Calculations on a sheet of NbMoS₄ (+2% biaxial strain in its plane) with GFN1-xTB (tight binding) yield an average DOS within approximately ±0.2 eV of the Fermi level of 0.944 states/eV per atom, an E_strained − E_unstrained of 7.624 meV per atom and an average in-plane stress (tensile positive) of 1.707 N/m.
Calculations on Rh₅Co [P3̄m1] with rVV10 (remark: without LO-TO splitting) yield a highest Γ-point phonon frequency of 257 1/cm.